Computed values

Zn₃PdAg [C2/c], pressure: 2.5 GPa; DFT-PBEsol; minimum optical phonon frequency ω_min at the Γ point (imaginary modes negative) 50.39 cm-1
indium bismuthide [P4/nmm], (001) plane strained biaxially by +2.4%; hybrid DFT (HSE06); minimum optical phonon frequency ω_min at the Γ point (imaginary modes negative) 40.38 cm-1
LaCuAlSi2 [I-4m2]; MACE-MPA-0 (machine-learned potential); minimum optical phonon frequency ω_min at the Γ point (imaginary modes negative) 64.02 cm-1
ScBiS₂ [C2/c]; DFT (LDA); minimum optical phonon frequency ω_min at the Γ point (imaginary modes negative) 41.67 cm-1
ordered ZnS₀.₂₅Se₀.₇₅ [P3m1], pressure: 3 GPa; DFT (r2SCAN); minimum optical phonon frequency ω_min at the Γ point (imaginary modes negative) 43.12 cm-1
LaAuSi [Pmma]; DFT-PBEsol; minimum optical phonon frequency ω_min at the Γ point (imaginary modes negative) 50.50 cm-1; total EPC strength λ 0.553; 300 K electron mean free path 4.547 nm
BaSrAu₂P₂ [P3̄m1]; PET-OMAD-S (machine-learned potential); minimum optical phonon frequency ω_min at the Γ point (imaginary modes negative) 57.77 cm-1
BaSWO₆ [P3]; SevenNet-0 (machine-learned potential) (remark: doubtful: it relaxed to a cell whose proportions differ from the given one's by over 8%); minimum optical phonon frequency ω_min at the Γ point (imaginary modes negative) 44.05 cm-1
GaB₂P₃ [P3m1], (0001) plane strained biaxially by +1.6%; DFT (r2SCAN); minimum optical phonon frequency ω_min at the Γ point (imaginary modes negative) 116.1 cm-1; orientation-averaged phonon thermal conductivity at 300 K 59.58 W/(m K); basal-plane (⊥ c) lattice thermal conductivity at T = 300 K 66.72 W/(m K); κph ∥ c at 300 K 45.31 W/(m K); orientation-averaged phonon thermal conductivity at 300 K for isotopically pure material 63.85 W/(m K)
ordered Ta₀.₅Nb₀.₅Pd [P4mm], same cell size and shape as TaVPd₂; hybrid DFT (HSE06); minimum optical phonon frequency ω_min at the Γ point (imaginary modes negative) 155.9 cm-1
chalcopyrite CuGaSe2 [I-42d], +2.25% biaxial strain in the (110) plane, other dimensions held; DFT-PBEsol; minimum optical phonon frequency ω_min at the Γ point (imaginary modes negative) 66.82 cm-1
Tl3TeBr [C2/m], +1.5% biaxial strain in the (100) plane; SevenNet-l3i5 (machine-learned potential); minimum optical phonon frequency ω_min at the Γ point (imaginary modes negative) 14.40 cm-1
B6P2AsSb3 [P3m1], -0.8% biaxial strain in the (10-10) plane; DFT (r2SCAN); minimum optical phonon frequency ω_min at the Γ point (imaginary modes negative) 65.79 cm-1
Sn2Ge3C [Cm]; DFT (r2SCAN); minimum optical phonon frequency ω_min at the Γ point (imaginary modes negative) 63.86 cm-1
ScHf₂Ir₃ [P4/mmm]; hybrid DFT (HSE06); minimum optical phonon frequency ω_min at the Γ point (imaginary modes negative) 58.69 cm-1
CaMgGa₂Al [I4̄m2]; DFT-PBEsol; minimum optical phonon frequency ω_min at the Γ point (imaginary modes negative) 104.7 cm-1; phonon resistivity ρph perpendicular to c at T = 300 K 10.03 μΩ cm; phonon-limited resistivity along the c axis at 300 K 20.62 μΩ cm; total EPC strength λ 0.237; 300 K electron mean free path 17.08 nm
wurtzite-stannite ZnAg₂SiS₄; SevenNet-l3i5 (machine-learned potential); minimum optical phonon frequency ω_min at the Γ point (imaginary modes negative) 31.88 cm-1
ZrFeRhGa [F4̄3m], pressure: 12 GPa; hybrid DFT (HSE06); minimum optical phonon frequency ω_min at the Γ point (imaginary modes negative) 215.8 cm-1
AgGa₂AsTe₂ [I4̄m2]; DFT-PBEsol; minimum optical phonon frequency ω_min at the Γ point (imaginary modes negative) 30.96 cm-1; orientation-averaged phonon thermal conductivity at 300 K 3.272 W/(m K); basal-plane (⊥ c) lattice thermal conductivity at T = 300 K 3.875 W/(m K); orientation-averaged phonon thermal conductivity at 300 K for isotopically pure material 3.310 W/(m K)
baddeleyite-type NbNO [P21/c], +0.5% biaxial strain in the (010) plane; DFT (r2SCAN); minimum optical phonon frequency ω_min at the Γ point (imaginary modes negative) 153.5 cm-1; direction-averaged optical dielectric constant 9.366; n∞ (orientational average) 3.060
BaCaBeSb₂ [Cmc2₁], (100) plane strained biaxially by -0.8%; PET-OMat-S (machine-learned potential); minimum optical phonon frequency ω_min at the Γ point (imaginary modes negative) 52.17 cm-1
ordered Cd₀.₅Zn₀.₅Te [Pmm2], (001) plane strained biaxially by -1%; PET-OMat-S (machine-learned potential); minimum optical phonon frequency ω_min at the Γ point (imaginary modes negative) 28.56 cm-1
CsLuSTe [R3m]; PET-OMat-S (machine-learned potential); minimum optical phonon frequency ω_min at the Γ point (imaginary modes negative) 48.00 cm-1
V₂Co [I4/mcm], same cell size and shape as Ta₂Co; HSE03; minimum optical phonon frequency ω_min at the Γ point (imaginary modes negative) -122.0 cm-1